DFT results

vanadium nitride (VN) (P-6m2, No. 187), Nb in solid solution, element-rich limits at μ_i = μ_i(pure element) or where a vacancy formation energy reaches zero, other compounds neglected
functional: RPBE on r²SCAN geometries
remark: the same calculation in r2SCAN missed its lab check
activation energy for V-vacancy-mediated diffusion at equilibrium under V-rich conditions, referenced to the most stable site: 6.31 eV
equilibrium E_a for V-vacancy-assisted diffusion from the ground-state site, N-rich: 4.36 eV

divanadium nitride (V2N) (P-31m, No. 162), Au in solid solution, element-rich limits at μ_i = μ_i(pure element) or where a vacancy formation energy reaches zero, other compounds neglected
functional: RPBE on r²SCAN geometries
remark: the same calculation in r2SCAN missed its lab check; this route is in doubt
activation energy for V-vacancy-mediated diffusion at equilibrium under V-rich conditions, referenced to the most stable site: 4.52 eV
equilibrium E_a for V-vacancy-assisted diffusion from the ground-state site, N-rich: 3.24 eV